Calculated properties

Q: What does DFT-r2SCAN give for SrCaHf2O6 in Pmn21?
A: The density is 7.31 g/cm³, the energy above competing phases is 9 meV/atom and the cohesive energy is 7.01 eV/atom.

Task: estimate the DFT-r2SCAN result for the (001) facet of Ag5(BF4)2F4 in P-1, triclinic.
Answer: surface energy 0.2 J/m²

Task: estimate the r²SCAN+U result for the (013) facet of FeMoF6 in Imma, orthorhombic (remark: may be polar).
Answer: surface energy 0.6 J/m²

Q: What does DFT-r2SCAN give for the (201) facet of Ti4MnInGaAl in Pmmm, orthorhombic?
A: The surface energy is 1.5 J/m².

Q: What does r²SCAN+U+rVV10 give for Bi2CoSnO6 in R-3m, rhombohedral?
A: The density is 8.28 g/cm³ and the energy above competing phases is 160 meV/atom.

Q: What does r²SCAN+rVV10 give for CuAsF5 in C2/c, monoclinic?
A: The largest atomic moment is 0.74 μB, the magnetisation is 0.00 T and the lead of parallel spins over the best other order is -32 meV per magnetic atom.

Task: estimate the r²SCAN+rVV10 result for GeIrF8 in C2/c, monoclinic.
Answer: density 5.74 g/cm³, energy above competing phases 9 meV/atom and cohesive energy 3.95 eV/atom

Q: What does r²SCAN+rVV10 give for Sc3AsSe6 in C2/m, monoclinic?
A: The density is 4.64 g/cm³, the energy above competing phases is 72 meV/atom and the cohesive energy is 4.64 eV/atom.

Task: estimate the DFT-r2SCAN result for Ag4RuO5 in I4/m, tetragonal.
Answer: magnetic moment 0.0 μB per atom

Task: estimate the DFT-r2SCAN result for LuSc3O6 in P21/m, monoclinic.
Answer: magnetic moment 0.0 μB per atom

Q: What does DFT-HSE06 give for Al4TaV3B2O16 in P2/m, monoclinic?
A: The volume is 9 Å³ per atom.

Task: estimate the AFQMC on the volume (with the RPA's size correction) result for SrYMgZr2N5 in R3m, rhombohedral.
Answer: bulk modulus by AFQMC 171 GPa, volume by AFQMC 13.31 Å³ per atom and correction by AFQMC to the volume -0.4 %